First-principles data

## AsGa, Sn$_{\mathrm{As}}$ center, charge 0, spin 1/2, about C1 symmetry, nucleus: As with 4 Ga at 2.45 to 2.47 Å, 3.99 Å from the atom with the most spin
hybrid DFT (HSE06) results
remark: probably depends on the cell's size; sensitive to the k-mesh; the isotropic part lacks core polarization; in a test radical the isotropic part was over 25% off the all-electron value
principal ⁷⁵As hyperfine value (smallest in size): -1.19 MHz
principal ⁷⁵As hyperfine value (middle in size): -2.09 MHz
principal ⁷⁵As hyperfine value (largest in size): 51.5 MHz